## gas-phase dissociative ionization e⁻ + ZrCl2(NMe2) → ZrCl2⁺ + NMe2 + 2 e⁻
ωB97M-V//ωB97X-D3(BJ) results
remark: not checked against measurements
thermochemical reaction threshold ΔE(0 K): 11.29 eV

## gas-phase ion-pair formation e⁻ + AlH(NMe2) → Al(NMe2)⁺ + H⁻ + e⁻
PBE0-D3(BJ)//ωB97X-D3(BJ) results
remark: not checked against measurements
thermochemical reaction threshold ΔE(0 K): 8.92 eV

## gas-phase DEA channel SiF(NCO) + e⁻ → SiF⁻ + NCO
CCSD(T)//ωB97X-D3(BJ) results
remark: not checked against measurements
thermochemical reaction threshold ΔE(0 K): 4.11 eV

## gas-phase dissociative electron attachment e⁻ + SbMe → Sb + CH3⁻
r²SCAN-D4//ωB97X-D3(BJ) results
remark: not checked against measurements
thermochemical reaction threshold ΔE(0 K): 2.12 eV

## the gas-phase dissociative electron attachment e⁻ + Nb(NtBu)(NEt2)2 → Nb(NEt2)2 + NtBu⁻
B2GP-PLYP-D3(BJ)//ωB97X-D3(BJ) results
remark: not checked against measurements
thermochemical reaction threshold ΔE(0 K): 5.49 eV

## the gas-phase dissociative ionization e⁻ + IrF(CO)2 → Ir(CO)2⁺ + F + 2 e⁻
PBE0-D3(BJ)//ωB97X-D3(BJ) results
remark: not checked against measurements; a ground state's spin is unsure
thermochemical reaction threshold ΔE(0 K): 13.13 eV

## HfCl2⁺ + I + 2e⁻ channel in electron ionization of gaseous HfCl2I
B2GP-PLYP-D3(BJ)//ωB97X-D3(BJ) results
remark: not checked against measurements
thermochemical reaction threshold ΔE(0 K): 11.25 eV

## the gas-phase dissociative ionization e⁻ + GaH(OH) → Ga(OH)⁺ + H + 2 e⁻
CCSD(T)//ωB97X-D3(BJ) results
remark: not checked against measurements
thermochemical reaction threshold ΔE(0 K): 10.68 eV

## gas-phase ion-pair formation e⁻ + Zr(MeCp)2Me(OMe) → Zr(MeCp)Me(OMe)⁺ + MeCp⁻ + e⁻
ωB97M-V//ωB97X-D3(BJ) results
remark: not checked against measurements
thermochemical reaction threshold ΔE(0 K): 8.11 eV

## polar dissociation of an isolated IrF4 molecule to IrF3⁺ and F⁻ by electron impact
B2GP-PLYP-D3(BJ)//ωB97X-D3(BJ) results
remark: not checked against measurements; includes a large, rough spin-orbit shift; a ground state's spin is unsure
thermochemical reaction threshold ΔE(0 K): 11.19 eV

## the gas-phase dissociative electron attachment e⁻ + RhCp(CO)(NCMe) → Rh(CO)(NCMe)⁻ + Cp, NCMe: acetonitrile
r²SCAN-D4//ωB97X-D3(BJ) results
remark: not checked against measurements
thermochemical reaction threshold ΔE(0 K): 2.12 eV

## the gas-phase dissociative ionization e⁻ + RuMeF2 → RuF2⁺ + CH3 + 2 e⁻
r²SCAN-D4//ωB97X-D3(BJ) results
remark: not checked against measurements
thermochemical reaction threshold ΔE(0 K): 12.27 eV

## gas-phase electron-impact dissociative ionization MoH3 + e⁻ → MoH2⁺ (rearranged) + H + 2e⁻
CCSD(T)//ωB97X-D3(BJ) results
remark: not checked against measurements
thermochemical reaction threshold ΔE(0 K): 9.43 eV

## gas-phase dissociative electron attachment e⁻ + Hf(NHMe)(OMe)3 → Hf(OMe)3⁻ + NHMe
ωB97M-V//ωB97X-D3(BJ) results
remark: not checked against measurements
thermochemical reaction threshold ΔE(0 K): 3.85 eV

## the gas-phase ion-pair formation e⁻ + ZrCl(NMe2) → ZrCl⁺ + NMe2⁻ + e⁻
CCSD(T)//ωB97X-D3(BJ) results
remark: not checked against measurements; a ground state's spin is unsure
thermochemical reaction threshold ΔE(0 K): 10.19 eV

## gas-phase DEA channel Mo(CO)4(NH3) + e⁻ → Mo(CO)3(NH3)⁻ + CO
B2GP-PLYP-D3(BJ)//ωB97X-D3(BJ) results
remark: not checked against measurements
thermochemical reaction threshold ΔE(0 K): 0.78 eV

## the gas-phase dissociative electron attachment e⁻ + GaCl2(OH) → GaCl2 + OH⁻
B2GP-PLYP-D3(BJ)//ωB97X-D3(BJ) results
remark: not checked against measurements
thermochemical reaction threshold ΔE(0 K): 2.50 eV

## gas-phase dissociative electron attachment e⁻ + Pt(MeCp)Me → PtMe + MeCp⁻
ωB97M-V//ωB97X-D3(BJ) results
remark: not checked against measurements; a ground state's spin is unsure
thermochemical reaction threshold ΔE(0 K): 0.69 eV

## Be⁺ + F + 2e⁻ channel of gas-phase BeF electron ionization
CCSD(T)//ωB97X-D3(BJ) results
remark: not checked against measurements
thermochemical reaction threshold ΔE(0 K): 15.08 eV

## the gas-phase dissociative ionization e⁻ + Ga(vinyl) → Ga⁺ + C2H3 + 2 e⁻
ωB97M-V//ωB97X-D3(BJ) results
remark: not checked against measurements
thermochemical reaction threshold ΔE(0 K): 8.95 eV

## SiBr⁺ + I + 2e⁻ channel in electron ionization of gaseous SiBrI
B2GP-PLYP-D3(BJ)//ωB97X-D3(BJ) results
remark: not checked against measurements
thermochemical reaction threshold ΔE(0 K): 10.12 eV

## the gas-phase dissociative electron attachment e⁻ + MnH(CO)3 → MnH(CO)2⁻ + CO
PBE0-D3(BJ)//ωB97X-D3(BJ) results
remark: not checked against measurements; a ground state's spin is unsure
thermochemical reaction threshold ΔE(0 K): -0.36 eV

## gas-phase dissociative ionization e⁻ + IrCp(CO)(PF3) → IrCp(CO) + PF3⁺ + 2 e⁻
B2GP-PLYP-D3(BJ)//ωB97X-D3(BJ) results
remark: not checked against measurements; a ground state's spin is unsure
thermochemical reaction threshold ΔE(0 K): 14.54 eV

## gas-phase dissociative ionization e⁻ + Ru(EtCp)Me(CO) → Ru(EtCp)(CO)⁺ + CH3 + 2 e⁻
PBE0-D3(BJ)//ωB97X-D3(BJ) results
remark: not checked against measurements
thermochemical reaction threshold ΔE(0 K): 8.75 eV